HfZrS$_4$ in C2/c, No. 15, 2D sheet, layer count 1; r²SCAN+D3(BJ); electron affinity: 5.18 eV
TaMoSiC$_3$ in P3m1, No. 156, N on the C site (N$_\text{C}$) (next to 3 Mo and 1 Ta), on 1 of 12 sublattice sites; r²SCAN+SOC; substitution energy: -1.53 eV
CaY3Bi4 in P2/c, (010) surface, 8.8 Å film; HSEsol; calculated band gap: 0.00 eV
Ba$_4$ZnIn$_2$ in I4/mmm, No. 139, Pb on the In site (Pb$_\text{In}$), on 1 of 8 sublattice sites; r²SCAN+SOC; density of states within about 0.4 eV of the Fermi level: 0.860 states/eV per atom
LiBa$_2$ReN$_4$ in P2$_1$/m, No. 11, W on the Re site (W$_\text{Re}$), W doping level: 12.5%; HSE06; calculated widest gap near the Fermi level: 1.560 eV; calculated gap between filled and empty levels: 1.306 eV; net spin moment of the cell: 1 μB; largest spin moment on one atom: 0.551 μB
TiTaW2 in F-43m, neutral O interstitial, 32-atom cell; r2SCAN; largest shift of a host atom: 0.361 Å
SrScCuSeTe$_2$(110) surface in Cmcm, No. 63, 11.9 Å thick layer; PET-OMat-S (machine-learned potential); surface energy: 0.39 J/m2
Ba$_3$SrS$_2$H$_4$ in Cm, No. 8; r2SCAN; bulk modulus: 37 GPa
InGa$_2$AlP$_4$(11$\bar{2}$0) surface in P3m1, No. 156, 9.8 Å thick layer; HSE06; calculated band gap: 2.23 eV
VPt$_8$, slab model of the (110) surface, thickness ≈ 12 Å, Au substituted for the outermost Pt; v2-sregTM; work function: 5.09 eV
HfZr$_2$TiSi$_8$ in Amm2, No. 38, W on the Zr site (W$_\text{Zr}$), on 1 of 8 sublattice sites; HSE06; density of states within about 0.4 eV of the Fermi level: 0.259 states/eV per atom
Heusler FeCo2Ge in Fm-3m, Ir substituting for Co, 1 in 16; BLYP; density of states within about 0.4 eV of the Fermi level: 1.174 states/eV per atom; spin polarisation near the Fermi level: -67.69 %; net spin moment of the cell: 42.58 μB; largest spin moment on one atom: 2.750 μB